DFT results

[SevenNet-0 (machine-learned potential)] AgCuCdGeSe4 (I-4), Ni on the Ag site, 1 in every 4 substituted: substitutional energy = 0.39 eV
[DFT-r2SCAN] CaPt2O4 (P42/mmc), Cu on the Pt site, 1 in every 8 substituted: substitutional energy = 0.04 eV